We ran ωB97X-D3(BJ) on gaseous [ZnF2]2 (name: zinc difluoride dimer) and found that its charge on each zinc atom by Hirshfeld partitioning is 0.67 e, its lowest Hirshfeld (stockholder) charge at any one fluorine centre is -0.38 e and its maximum F partial atomic charge (Hirshfeld) is -0.29 e.